DFT results

| Crystal | Symmetry | Case | Theory | Remark | Result |
|---|---|---|---|---|---|
| Ba2Pt6AlP | R-3m | - | r2SCAN meta-GGA | - | length of lattice vector a 6.545 angstrom; cell length c 17.05 angstrom |
| chalcopyrite magnesium silicon phosphide | - | Nb atom occupying a Mg lattice site (Nb_Mg), 1 out of 10 | r2SCAN meta-GGA | - | length of lattice vector a 5.681 angstrom; cell length c 10.30 angstrom; ⟨d⟩ from the doped site to its 4 NNs 2.464 angstrom; change in average atomic volume -0.023 % |
| calcium copper oxide (CaCuO2) | P4/mmm, No. 123 | La atom occupying a Ca lattice site (La_Ca), 1 out of 8 | r2SCAN meta-GGA | - | length of lattice vector a 3.874 angstrom; cell length c 3.192 angstrom; ⟨d⟩ from the doped site to its 8 NNs 2.520 angstrom; change in average atomic volume 2.274 % |
| Al2Ga2N3P | Cmm2, No. 35 | Er atom occupying an Al lattice site (Er_Al), 1 out of 8 | DFT (PBEsol) | - | length of lattice vector a 6.719 angstrom; b lattice parameter 6.738 angstrom; cell length c 4.707 angstrom; ⟨d⟩ from the doped site to its 3 NNs 2.206 angstrom; change in average atomic volume 2.744 % |
| cesium rubidium indium iodide (Cs2RbInI4) | P2/m, No. 10 | Br atom occupying an I lattice site (Br_I) (next to 3 Cs, 1 In and 2 Rb), 1 out of 16 | HSE06 hybrid DFT | - | length of lattice vector a 9.196 angstrom; b lattice parameter 5.297 angstrom; cell length c 9.209 angstrom; ⟨d⟩ from the doped site to its 6 NNs 3.657 angstrom; change in average atomic volume -0.924 % |
| IGZO | Cm, No. 8 | - | r2SCAN meta-GGA | doubtful: a label or description may not fit the structure that was computed | length of lattice vector a 5.748 angstrom; b lattice parameter 3.319 angstrom; cell length c 8.813 angstrom |
| zirconium germanide (Zr5Ge3) | Fmmm, No. 69 | - | r2SCAN meta-GGA | - | length of lattice vector a 10.04 angstrom; b lattice parameter 10.05 angstrom; cell length c 12.54 angstrom |
| intermetallic CaPd4Al6 | P-6m2, No. 187 | Pt atom occupying a Pd lattice site (Pt_Pd) (9-fold site), 1 out of 12 | r2SCAN meta-GGA | - | length of lattice vector a 7.224 angstrom; cell length c 4.083 angstrom; ⟨d⟩ from the doped site to its 9 NNs 2.584 angstrom; change in average atomic volume 0.027 % |
| copper cadmium germanium selenide | Pmn21, No. 31 | Br atom occupying a Se lattice site (Br_Se) (site 3 of 3), 1 out of 16 | r2SCAN meta-GGA | - | length of lattice vector a 8.158 angstrom; b lattice parameter 6.944 angstrom; cell length c 6.637 angstrom; ⟨d⟩ from the doped site to its 4 NNs 2.705 angstrom; change in average atomic volume 1.672 % |
| C2Hf3N3Zr2 | R3m, No. 160 | Ta atom occupying a Zr lattice site (Ta_Zr) (next to 6 N), 16.7% Ta doping | r2SCAN meta-GGA | - | length of lattice vector a 3.246 angstrom; cell length c 39.62 angstrom; ⟨d⟩ from the doped site to its 6 NNs 2.237 angstrom; change in average atomic volume -0.956 % |
| Fe2GeMnN | I4/mcm, No. 140 | - | DFT (PBEsol) | not the ground state | length of lattice vector a 5.144 angstrom; cell length c 7.583 angstrom; mass density 8.383 g/cm3; mean NN distance 1.970 angstrom; separation of the closest pair of atoms 1.864 angstrom |
| titanium molybdenum chromium nitride (TiMo2CrN4) | Cm, No. 8 | O atom occupying a N lattice site (O_N) (next to 3 Cr and 3 Ti), 1 out of 16 | DFT (PBEsol) | doubtful: the cells may differ in a second way, such as a distortion that only some of them made, so their differences needn't come from the stated change | length of lattice vector a 4.869 angstrom; b lattice parameter 2.811 angstrom; cell length c 10.89 angstrom; ⟨d⟩ from the doped site to its 6 NNs 2.161 angstrom; change in average atomic volume 0.029 % |